Calculated properties

baddeleyite (ZrO2), vacancy–niobium defect pair (V_O–Nb_Zr), charge -2, spin 1/2, on the O site with 4 Zr at a mean 2.21 Å, about C1 symmetry, nucleus: Zr with 6 O at 2.08 to 2.26 Å, 3.2 Å from the atom with the most spin | r2SCAN on HSE06 geometries (remark: not checked against measurements) | CQ(⁹¹Zr): -30.0 MHz